Calculated properties

[TM] Ga3InP3As (space group R3m): calculated band gap = 0.57 eV
[HSE] rhombohedral germanium monotelluride: calculated band gap = 0.63 eV [expt.: optical gap = 0.5 eV]
[HISS] Pt2CsFr3H4 (space group Amm2), (100) biaxial strain, ε = +1.5%: calculated band gap = 2.23 eV
[LDA+SOC] L12 trinickel aluminide: calculated band gap = 0.00 eV [expt.: band gap = 0 eV (Cu3Au type, a metal, no gap)]
[HISS] Nb2TiSi2C5 (space group R3m): calculated band gap = 0.00 eV
[HISS+SOC] Hg3BeTe4 (space group P-43m): calculated band gap = 0.95 eV
[evGW0@r2SCAN] HgZn3SeTe3 (space group R3m), at 3 GPa: calculated band gap = 0.91 eV
[r²SCAN] Sn4CdTe5 (space group I4), on the lattice of Sn4GeTe5: calculated band gap = 0.00 eV
[LAK] Sn2Si3Ge3 (space group Pm): calculated band gap = 0.53 eV
[SCAN+rVV10] KAgF6 (space group R-3m), at 4.5 GPa: calculated band gap = 1.68 eV
[HSE] Sc3RuGa3Ge2 (space group P-62m): calculated band gap = 0.00 eV
[r²SCAN] AcK2SbS4 (space group P2/m): calculated band gap = 1.69 eV